Calculated properties

compound & symmetry & theory & O K-edge XANES first-peak cross section (BSE) [Mb] \\
\hline
monoclinic Sn(OH)Cl & #12 & the Bethe-Salpeter equation for an X-ray absorption spectrum (on r²SCAN's bands) & 2.917 \\
rhombohedral (H3O)Cl & #160 & the Bethe-Salpeter equation for an X-ray absorption spectrum (on r²SCAN's bands) & 6.909 \\
NH3OF4 & R3m & the Bethe-Salpeter equation for an X-ray absorption spectrum (on r²SCAN's bands) & 9.468 \\
rhombohedral H3AsO3 & #161 & the Bethe-Salpeter equation for an X-ray absorption spectrum (on r²SCAN's bands) & 2.219 \\